monoclinic CrPSe₂S₂ [C2/m, #12]
functional: r²SCAN+rVV10 shifted to the HSE06 gap
refractive index extrapolated to infinite wavelength: 2.72
optical permittivity ε_opt: 7.39
refractive index n (λ = 589 nm): 3.05
optical birefringence (λ → ∞): 0.420
Δn(589 nm): 0.620
direct absorption edge (α = 1 μm⁻¹): 2.47 eV

orthorhombic Rb₃LiS₂ [Ibam, #72]
functional: r²SCAN+rVV10 shifted to the HSE06 gap
refractive index extrapolated to infinite wavelength: 1.86
optical permittivity ε_opt: 3.48
refractive index n (λ = 589 nm): 1.94
optical birefringence (λ → ∞): 0.058
Δn(589 nm): 0.082
Abbe's number: 13

KFeF4 [Cmcm]
functional: r²SCAN+U shifted to the HSE06 gap
refractive index extrapolated to infinite wavelength: 1.48
optical permittivity ε_opt: 2.20
refractive index n (λ = 589 nm): 1.50
optical birefringence (λ → ∞): 0.030
Δn(589 nm): 0.032
Abbe's number: 40

monoclinic Na₂Ca₃PbO₆ [C2/m, #12]
functional: r²SCAN shifted to the HSE06 gap
refractive index extrapolated to infinite wavelength: 1.95
optical permittivity ε_opt: 3.80
refractive index n (λ = 589 nm): 2.02
optical birefringence (λ → ∞): 0.037
Δn(589 nm): 0.049
Abbe's number: 15

orthorhombic K₂BaCdBiSb [Pmc2₁, #26]
functional: r²SCAN+rVV10 shifted to the HSE06 gap
refractive index extrapolated to infinite wavelength: 3.34
optical permittivity ε_opt: 11.2
refractive index n (λ = 589 nm): 3.90
optical birefringence (λ → ∞): 0.318
Δn(589 nm): 0.509
direct absorption edge (α = 1 μm⁻¹): 0.53 eV

monoclinic Cs₄Re₆Se₁₃ [C2/c, #15]
functional: r²SCAN+rVV10 shifted to the HSE06 gap
refractive index extrapolated to infinite wavelength: 2.76
optical permittivity ε_opt: 7.59
refractive index n (λ = 589 nm): 3.15
optical birefringence (λ → ∞): 0.094
Δn(589 nm): 0.149
direct absorption edge (α = 1 μm⁻¹): 2.13 eV

monoclinic Zn₂NpO₂(PO₄)₂ [C2/m, #12]
functional: r²SCAN shifted to the HSE06 gap
refractive index extrapolated to infinite wavelength: 1.83
optical permittivity ε_opt: 3.35
refractive index n (λ = 589 nm): 1.87
optical birefringence (λ → ∞): 0.112
Δn(589 nm): 0.112
Abbe's number: 26

tetragonal RbLiCdS₂ [I4̄m2, #119]
functional: r²SCAN+rVV10 shifted to the HSE06 gap
refractive index extrapolated to infinite wavelength: 2.08
optical permittivity ε_opt: 4.31
refractive index n (λ = 589 nm): 2.16
optical birefringence (λ → ∞): 0.029
Δn(589 nm): 0.031
Abbe's number: 15

cubic Al₂B₁₂H₁₂ [Fm3̄, #202]
functional: r²SCAN shifted to the HSE06 gap
refractive index extrapolated to infinite wavelength: 1.98
optical permittivity ε_opt: 3.92
refractive index n (λ = 589 nm): 2.06
Abbe's number: 18
direct absorption edge (α = 1 μm⁻¹): 4.36 eV
calculated offset of the absorption onset above the band gap: 0.23 eV

monoclinic KNpBr₆ [C2/m, #12]
functional: r²SCAN+rVV10 shifted to the HSE06 gap
refractive index extrapolated to infinite wavelength: 2.01
optical permittivity ε_opt: 4.03
refractive index n (λ = 589 nm): 2.23
optical birefringence (λ → ∞): 0.051
Δn(589 nm): 0.066
direct absorption edge (α = 1 μm⁻¹): 2.23 eV

orthorhombic NaCuNi₂F₈ [Cmmm, #65]
functional: r²SCAN+U shifted to the HSE06 gap
refractive index extrapolated to infinite wavelength: 1.93
optical permittivity ε_opt: 3.71
refractive index n (λ = 589 nm): 2.64
optical birefringence (λ → ∞): 0.192
Δn(589 nm): 0.767
direct absorption edge (α = 1 μm⁻¹): 1.88 eV

delafossite AgCrO2 [R-3m]
functional: r²SCAN+U shifted to the HSE06 gap
refractive index extrapolated to infinite wavelength: 2.41
optical permittivity ε_opt: 5.82
refractive index n (λ = 589 nm): 2.54
optical birefringence (λ → ∞): 0.084
Δn(589 nm): 0.090
Abbe's number: 15